At the PBEsol on HSE06 geometries level, Be on Al's site next to a vacancy of N in wurtzite AlN in P63mc (charge +1, spin 1/2, about Cs symmetry, nucleus: N with 4 Al at 1.84 to 1.91 Å, 1.84 Å from the atom with the most spin, mean of 2 alike) shows a ¹⁴N Fermi contact hyperfine constant of 5.48 MHz, a ¹⁴N dipolar HFCC A_dip (A∥ = A_iso + 2A_dip) of 1.51 MHz, a ¹⁴N quadrupole coupling constant e²qQ/h of 0.34 MHz and a Voronoi atomic spin population ρ of 0.031 electrons.
At the DD-PBE0 on HSE06 geometries level, substitutional Be on the B site paired with a vacant N site in c-BN (charge -1, spin 1/2, about Cs symmetry, nucleus: N with 4 B at 1.54 to 1.57 Å, 4.08 Å from the atom with the most spin, mean of 2 alike) shows a ¹⁴N Fermi contact hyperfine constant of 9.96 MHz, a ¹⁴N dipolar HFCC A_dip (A∥ = A_iso + 2A_dip) of 1.11 MHz, a ¹⁴N quadrupole coupling constant e²qQ/h of 0.23 MHz and a Voronoi atomic spin population ρ of 0.021 electrons.
At the r²SCAN on HSE06 geometries level, O on N's site next to a vacancy of N in wurtzite GaN in P63mc (charge +1, spin 1/2, about Cs symmetry, nucleus: N with 4 Ga at 1.93 to 1.97 Å, 3.61 Å from the atom with the most spin, mean of 2 alike) (remark: in a test radical the isotropic part was over 25% off the all-electron value) shows a ¹⁴N Fermi contact hyperfine constant of 13.8 MHz and a ¹⁴N dipolar HFCC A_dip (A∥ = A_iso + 2A_dip) of 1.14 MHz.